Simulation summary

At the r2SCAN level, an In atom (with a share of the trapped electrons; neighbours O at 2.07, 2.19, 2.24 and 2.32 Å; nearest metal Ga at 2.61 Å; 3.93 Å from the defect) at interstitial H (charge -1; as a hydroxyl; nearest metals Ga at 2.3 Å, Ga at 2.4 Å, Ga at 2.6 Å, Ga at 2.7 Å and Ga at 2.8 Å) in a-InGaZnO (In:Ga:Zn = 1:4:1) (remark: such values missed their lab check, which had only other elements; a learned potential made the glass; metals trap two of the electrons, and in HSE06 such forms are almost never as stable as charge +1; includes a lasting rearrangement of the glass) shows a ¹¹⁵In quadrupolar coupling constant C_Q of 219 MHz and an asymmetry parameter η of the electric field gradient tensor of 0.81.
According to r2SCAN, an In atom (with a share of the trapped electrons; neighbours O at 2.08, 2.20, 2.24 and 2.25 Å; nearest metal Zn at 2.71 Å; 2.08 Å from the defect) at an O vacancy (charge 0; the missing O was bonded to 3 In and 1 Zn; nearest metals Zn at 1.6 Å, In at 2.1 Å, In at 2.3 Å, In at 2.8 Å and In at 2.9 Å) in a-InGaZnO (In:Ga:Zn = 5:1:6) (remark: such values missed their lab check, which had only other elements; a learned potential made the glass) has a ¹¹⁵In quadrupolar coupling constant C_Q of -239 MHz and an asymmetry parameter η of the electric field gradient tensor of 0.72.
At the r2SCAN level, an In atom (bonded to 6 O; 3.79 Å from the defect) at an O vacancy holding one H (charge -1; as H on metal; the missing O was bonded to 3 Ga; nearest metals Ga at 1.7 Å, Ga at 2.0 Å, Ga at 2.2 Å, Ga at 3.0 Å and Zn at 3.3 Å) in a-InGaZnO4 cooled at a rate of 3 × 10¹² K/s (remark: such values missed their lab check, which had only other elements; a learned potential made the glass; metals trap two of the electrons, and in HSE06 such forms are almost never as stable as charge +1) shows a ¹¹⁵In quadrupolar coupling constant C_Q of 211 MHz and an asymmetry parameter η of the electric field gradient tensor of 0.34.
At the HSE06 on r2SCAN geometries level, an In atom (bonded to 6 O at 2.07 to 2.27 Å) in amorphous In-Ga-Zn oxide (In:Ga:Zn = 4:1:1) (defect-free, quenched sample 7) (remark: such values missed their lab check, which had only other elements; a learned potential made the glass) shows a ¹¹⁵In quadrupolar coupling constant C_Q of -238 MHz.